DFT results

We ran HSE06 on the C–H complex (Cᵢ–Hᵢ) in 4H-carborundum (space group P6₃mc) (4H polytype, charge 0, spin 1/2, about Cs symmetry, nucleus: C with 1 C at 1.40 Å and 2 Si at 1.77 to 1.78 Å, part of the defect and with the most spin) and found that its smallest-magnitude principal component of the carbon-13 HFC tensor is -9.20 MHz, its A(¹³C) principal value (second largest in magnitude) is -10.1 MHz, its ¹³C hyperfine tensor eigenvalue with the largest absolute value is 156 MHz and its core polarisation term of the ¹³C isotropic HFCC is -63.6 MHz.